Computed values

- monoclinic ZnSb2 (P21/c), (001) face, 12.9 Å film: PBEsol (remark: doubtful: this method may have relaxed the cell to another structure than the given one) CBM depth below vacuum 4.28 eV
- rhombohedral Cd3Hg2S2Te3 (R3m), (11-20) face, 4.4 Å film: HSE06 CBM depth below vacuum 3.45 eV
- In2Ga4Te5Se, Ga_In (q = 0) defect (next to 1 Ga, 2 Se and 1 Te) in a sheet, 36-atom cell: HSEsol (remark: doubtful) CBM depth below vacuum 3.52 eV
- tetragonal YScIn2N4 (P4mm), (110) face, 9.4 Å film: PBEsol CBM depth below vacuum 3.21 eV
- GaAlS2Se (Cm), (010) surface, 9.3 Å film: r2SCAN (remark: doubtful: the cells may differ in a second way, such as a distortion that only some of them made, so their differences needn't come from the stated change) CBM depth below vacuum 3.72 eV
- AsSeCl (P21/m), sheet, 1 layer: rev-vdW-DF2 CBM depth below vacuum 4.90 eV
- SnPtSe4 (C2/m), sheet, 2 layers: r²SCAN+rVV10 CBM depth below vacuum 4.93 eV
- tetragonal Cs2GeCl5Br (I4mm), (100) face, 11.0 Å film: PBEsol CBM depth below vacuum 4.82 eV
- triclinic KCl3 (P-1), (001) face, 22.8 Å film: LDA CBM depth below vacuum 5.00 eV
- monoclinic InAl2P3 (Cc), (010) face, 11.9 Å film: r2SCAN CBM depth below vacuum 4.07 eV
- Mg3Hf2TiN6, thin (100)-oriented layer, about 13 Å thick (on the ordered crystal's own axes): HSE06 CBM depth below vacuum 2.46 eV
- monoclinic Ba2GeO2S2 (P21/m), (010) face, 6.1 Å film: HSE06 CBM depth below vacuum 1.74 eV
- Sn2PtS4Se2, neutral S vacancy (site 2 of 4) in a sheet, 27-atom cell: PBEsol (remark: doubtful) CBM depth below vacuum 4.85 eV
- RbCrF6 (R-3), (11-20) surface, 7.5 Å film: BLYP CBM depth below vacuum 6.94 eV
- orthorhombic Cd3S2Te (Imm2), (100) face, 8.5 Å film: r2SCAN CBM depth below vacuum 3.98 eV
- WMoS3Se, neutral S vacancy (site 3 of 3) in a sheet, 36-atom cell: HSE06 (remark: doubtful) CBM depth below vacuum 4.52 eV
- monoclinic Cd2Hg2ZnS5 (Cm), (010) face, 8.1 Å film: HSE12s CBM depth below vacuum 4.19 eV
- orthorhombic BaSrCdAs2 (Cmc21), (110) face, 8.7 Å film: HSE06 CBM depth below vacuum 1.91 eV
- scheelite LiYF4, (001) face, 10.7 Å film: optB88-vdW CBM depth below vacuum 2.00 eV
- monoclinic LiSnBr3 (P21/m), (010) face, 8.6 Å film: MS2 CBM depth below vacuum 3.06 eV
- orthorhombic CuNiSbS3 (P212121), (001) face, 12.1 Å film: HSE06 CBM depth below vacuum 4.00 eV
- rhombohedral BeZn3S2Se2 (R3m), (11-20) face, 5.7 Å film: PBEsol CBM depth below vacuum 3.88 eV
- monoclinic ZrS3 (P21/m), ultrathin sheet, 1 layer: r²SCAN+D3(BJ) CBM depth below vacuum 4.78 eV
- orthorhombic ScInZnSe3 (Cmcm), (110) face, 3.7 Å film: HSE06 CBM depth below vacuum 3.22 eV